Simulation summary

At the r2SCAN meta-GGA level, GaAlB2O6 (R-3, No. 148) shows a mean longitudinal polar phonon of 91 meV.

According to r²SCAN+rVV10, ZnCaBaP2 (Cmc21, No. 36) (at 600 K) has a lattice thermal conductivity (a) of 1.9 W/(m K), a lattice thermal conductivity (b) of 1.1 W/(m K) and a lattice thermal conductivity (c) of 1.3 W/(m K).

At the r²SCAN+rVV10 and r²SCAN level, In2TeS2 (I41md) shows a strongest Raman line of 177 cm-1, a strongest Raman line percent of area of 47, a strongest Raman line efficiency of 2200 ×10⁻⁹ per cm per sr, a total Raman efficiency of 4700 ×10⁻⁹ per cm per sr and a mean electronic permittivity of 5.52.

According to r2SCAN meta-GGA, Rh4SrSi3 (P4/mmm, No. 123) (remark: without LO-TO splitting) has a top optical phonon of 376 cm-1.